Computed values

r²SCAN run on thortveitite (Sc2Si2O7) (space group C2/m), at 3 GPa finished: hole mass (harmonic mean over directions) = 2.958 m_e
PBEsol+D3(BJ) run on CsHg2TlTe4 (space group I222) (remark: doubtful: it relaxed to a cell whose proportions differ from the given one's by over 8%) finished: hole mass (harmonic mean over directions) = 0.725 m_e
PBEsol run on rhombohedral SnLa2SrO6 (space group No. 146) (remark: doubtful) finished: hole mass (harmonic mean over directions) = 1.684 m_e
r²SCAN run on KMg4PAs2 (space group P4/mmm), at 1 GPa finished: hole mass (harmonic mean over directions) = 0.625 m_e
optB88-vdW run on C4H9N5 (space group C2/c), -1.5% biaxial strain in the (001) plane, other dimensions held finished: hole mass (harmonic mean over directions) = 3.485 m_e, energy relative to the unstrained cell = 0.668 meV/atom, mean in-plane stress, positive in tension = -0.927 GPa
OFR2 run on rhombohedral HgSnPb3S5 (space group No. 160) finished: hole mass (harmonic mean over directions) = 0.407 m_e
r2SCAN+D3(BJ) run on monoclinic PtZrS4 (space group No. 10), +1% uniaxial strain along [001] (remark: doubtful) finished: hole mass (harmonic mean over directions) = 0.676 m_e
PBEsol run on triclinic MnNaPO5 (space group No. 2), +1.5% shear strain between [001] and [010] (remark: doubtful) finished: hole mass (harmonic mean over directions) = 1.326 m_e
r2SCAN+D4 run on monoclinic C6H4ClNO (space group No. 4), -1% biaxial strain in the (100) plane finished: hole mass (harmonic mean over directions) = 3.026 m_e, energy relative to the unstrained cell = 0.125 meV/atom, mean in-plane stress, positive in tension = -0.165 GPa
HSE06 run on rhombohedral ordered Cs0.25Rb0.75GdTe2 (space group No. 166) finished: hole mass (harmonic mean over directions) = 0.326 m_e, shear modulus (Hill average) = 16.74 GPa, Young's modulus (Hill average) = 41.85 GPa, elastic constant C11 = 52.51 GPa, elastic constant C12 = 14.46 GPa, elastic constant C13 = 17.08 GPa
rev-vdW-DF2 run on orthorhombic NbOBr3 (space group No. 39) finished: hole mass (harmonic mean over directions) = 1.657 m_e
GLLB-SC run on trigonal CdPb5SeTe5 (space group No. 156), -2.4% biaxial strain in the (0001) plane finished: hole mass (harmonic mean over directions) = 0.204 m_e
LDA run on trigonal Pb2FeC6P6 (space group No. 147) (remark: doubtful) finished: hole mass (harmonic mean over directions) = 0.730 m_e
rVV10 run on C16H10HgN4O2 (space group P-1), at 2 GPa finished: hole mass (harmonic mean over directions) = 1.343 m_e
r²SCAN run on tetragonal GaCuSr2O3S (space group No. 129), +5.4% shear strain between [001] and [110] finished: hole mass (harmonic mean over directions) = 1.087 m_e, energy relative to the unstrained cell = 7.963 meV/atom, shear stress = 3.261 GPa
r²SCAN run on monoclinic ordered Hf0.5Zr0.5SiO4 (space group No. 6) (remark: doubtful) finished: hole mass (harmonic mean over directions) = 3.161 m_e